First-principles data

Si10GeC [Cm] | PBEsol | computed energy gap 0.00 eV
PbZn3SSe3 [P3m1], cell parameters taken from CdZn3SSe3 | DSH | computed energy gap 2.03 eV